Simulation summary

Formula & Space group & System & Theory & Remark & Result & experiment \\
\hline
ordered In0.25Ga0.5Al0.25As & #82 & - & PET-OMAD-S (machine-learned potential) & - & isotropic shear modulus μ (Hill approximation) 32.02 GPa; Young's modulus E in the Hill approximation 81.81 GPa; elastic modulus C11 89.69 GPa; elastic modulus C12 47.78 GPa; elastic modulus C13 47.20 GPa; elastic modulus C33 87.89 GPa & - \\
ScNiAs & #216 & -1.5% (001) biaxial strain & DFT-r2SCAN & - & ρ_calc 6.197 g cm⁻³; average nearest-neighbor distance 2.496 Å; shortest As–neighbor distance in the first coordination shell 2.496 Å; longest As bond length in the first coordination shell 2.496 Å; perpendicular strain ε⊥ along the (001) normal 1.142 % & - \\
Ru2AgNi & #99 & - & MS1 & - & formation energy 0.29 eV/atom & - \\
Hg7Se4Te3 & #160 & using the Pb7Se4Te3 cell parameters & DFT (LDA) & - & density of states within about 0.4 eV of the Fermi energy 0.145 states/eV per atom & - \\
GeBi4STe6 & P-3m1 & - & HISS+SOC & doubtful: the gap is so narrow that the bands may be crossed or inverted & calculated minimum direct band gap 0.056 eV & - \\
thortveitite-type scandium digermanate & #12 & - & DFT-r2SCAN & - & wavenumber of the lowest-lying optical phonon at the Brillouin zone centre (negative if imaginary) 32.05 cm^-1; average high-frequency dielectric constant 3.576; static refractive index n(0) averaged over directions 1.891 & refractive index 1.847 \\
ordered ZnS0.6Se0.2Te0.2 & #160 & +3% (10-10) biaxial strain & DFT-PBEsol & - & mean atomic volume 22.2 Å^3/atom & - \\
Ti3Sn & #63 & - & r2SCAN+SOC & - & density of states within about 0.2 eV of the Fermi energy 0.886 states/eV per atom & - \\
La4Ag3Zn & #123 & P = 4 GPa & DFT-PBEsol & - & density of states within about 0.2 eV of the Fermi energy 0.989 states/eV per atom & - \\
LiAgAl2S4 & I-4 & - & DFT-PBEsol & without LO-TO splitting & highest optical phonon frequency at Γ 436 cm^-1 & - \\
aluminium antimonate & #63 & - & evGW0@r2SCAN & - & calculated band-gap energy 4.02 eV & - \\
ordered Cd0.25Zn0.75Se0.75Te0.25 & #160 & - & PET-MAD-S 1.6 (machine-learned potential) & - & bulk modulus B0 53 GPa & - \\